Computed values

Ag₂SiTe₃ [P2₁/c] was studied in GGA-PBEsol, where its bulk elastic modulus equals 33 GPa. Mn₂InGe [I4mm] was studied in PET-OMat-S (machine-learned potential), where its bulk elastic modulus equals 73 GPa.